{"formula": "gaseous Al(NH2)", "case": "name: amidoaluminium", "xc": "B2GP-PLYP-D3(BJ)//ωB97X-D3(BJ)", "vertical ionization energy [eV]": 8.41}
{"formula": "gaseous S(OH)", "case": "name: hydroxosulfur", "xc": "r2SCAN-D4//ωB97X-D3(BJ)", "remark": "not checked against measurements", "vertical ionization energy [eV]": 9.49, "adiabatic ionization energy [eV]": 9.31, "vertical electron affinity [eV]": 1.21, "adiabatic electron affinity [eV]": 1.47, "anion vertical detachment energy [eV]": 1.63}
{"formula": "gaseous RuI(CO)", "case": "name: carbonyliodoruthenium", "xc": "ωB97M-V//ωB97X-D3(BJ)", "remark": "not checked against measurements; a ground state's spin is unsure", "vertical ionization energy [eV]": 8.48, "adiabatic ionization energy [eV]": 8.10, "adiabatic electron affinity [eV]": 2.58}
{"formula": "gaseous CoF2(NH2)", "case": "name: amidodifluorocobalt", "xc": "ωB97M-V//ωB97X-D3(BJ)", "remark": "not checked against measurements", "vertical ionization energy [eV]": 10.49, "vertical electron affinity [eV]": 2.50}
{"formula": "gaseous HfOI", "case": "name: iodooxohafnium", "xc": "PBE0-D3(BJ)//ωB97X-D3(BJ)", "remark": "not checked against measurements", "vertical ionization energy [eV]": 7.56, "adiabatic ionization energy [eV]": 7.48, "adiabatic electron affinity [eV]": 1.85}
{"formula": "gaseous RhCp(SMe2)", "case": "name: (cyclopentadienyl)(dimethyl sulfide)rhodium", "xc": "B2GP-PLYP-D3(BJ)//ωB97X-D3(BJ)", "remark": "not checked against measurements; a ground state's spin is unsure", "vertical ionization energy [eV]": 5.95, "adiabatic ionization energy [eV]": 5.64, "adiabatic electron affinity [eV]": 0.99}
{"formula": "gaseous BCl2(NSi2H6)", "case": "name: dichloro(disilylamino)borane", "xc": "B2GP-PLYP-D3(BJ)//ωB97X-D3(BJ)", "vertical ionization energy [eV]": 10.51}
{"formula": "gaseous CBrI", "case": "name: bromoiodomethylene", "xc": "r2SCAN-D4//ωB97X-D3(BJ)", "remark": "this method's mean absolute error is over its lab check's limit", "vertical ionization energy [eV]": 8.88}
{"formula": "gaseous RhOBr", "case": "name: bromooxorhodium", "xc": "ωB97M-V//ωB97X-D3(BJ)", "remark": "not checked against measurements; spin-contaminated", "vertical ionization energy [eV]": 9.88}
{"formula": "gaseous PH2(OH)", "case": "name: hydroxyphosphine", "xc": "B2GP-PLYP-D3(BJ)//ωB97X-D3(BJ)", "remark": "not checked against measurements", "vertical ionization energy [eV]": 9.90, "adiabatic ionization energy [eV]": 9.05}
{"formula": "gaseous Sr(allyl)", "case": "name: (allyl)strontium", "xc": "CCSD(T)//ωB97X-D3(BJ)", "remark": "not checked against measurements", "vertical ionization energy [eV]": 5.06, "adiabatic ionization energy [eV]": 5.00, "vertical electron affinity [eV]": 0.85, "adiabatic electron affinity [eV]": 0.93, "anion vertical detachment energy [eV]": 0.96}
{"formula": "gaseous AlMe2(NHMe)", "case": "name: dimethyl(methylamido)aluminium", "xc": "r2SCAN-D4//ωB97X-D3(BJ)", "remark": "this method's mean absolute error is over its lab check's limit", "vertical ionization energy [eV]": 8.50}
{"formula": "gaseous StBu", "case": "name: tert-butanethiyl radical", "xc": "PBE0-D3(BJ)//ωB97X-D3(BJ)", "remark": "not checked against measurements", "vertical ionization energy [eV]": 8.69, "adiabatic ionization energy (the cation is rearranged) [eV]": 6.30, "vertical electron affinity [eV]": 1.84, "anion vertical detachment energy [eV]": 1.96}
{"formula": "gaseous BF2Br", "case": "name: bromodifluoroborane", "xc": "CCSD(T)//ωB97X-D3(BJ)", "vertical ionization energy [eV]": 11.79, "adiabatic ionization energy [eV]": 11.43}
{"formula": "gaseous pyridazine", "xc": "r2SCAN-D4//ωB97X-D3(BJ)", "remark": "this method's mean absolute error is over its lab check's limit", "vertical ionization energy [eV]": 8.87}
{"formula": "gaseous ZrF(OH)2", "case": "name: fluorodihydroxozirconium", "xc": "ωB97M-V//ωB97X-D3(BJ)", "remark": "not checked against measurements", "vertical ionization energy [eV]": 7.01, "adiabatic ionization energy [eV]": 6.79, "vertical electron affinity [eV]": 0.35, "adiabatic electron affinity [eV]": 0.46, "anion vertical detachment energy [eV]": 0.76}